First-principles data

[r2SCAN ΔSCF on r2SCAN+rVV10 geometries] amorphous SiO2 with 4.1 Si-CH3 per nm², C atom (in C11H20O2; bonded to 2 C and O) of reacted 2,2,6,6-tetramethyl-3,5-heptanedione (enol) (turned into C12H23O2 (with CH3 from the slab, on Si)), coverage 0.34 per nm² (remark: not checked against measurements; one small patch, and a learned potential made the glass; other products may be lower): core-level C 1s binding-energy shift (relative to C bonded to O and 2 C in gaseous Hthd, 1.32, 1.37 and 1.51 Å from its heavy neighbours) = -1.65 eV, initial-state part of the C 1s shift (relative to C bonded to O and 2 C in gaseous Hthd, 1.32, 1.37 and 1.51 Å from its heavy neighbours) = -1.00 eV, final-state (screening) part of the C 1s shift (relative to C bonded to O and 2 C in gaseous Hthd, 1.32, 1.37 and 1.51 Å from its heavy neighbours) = -0.65 eV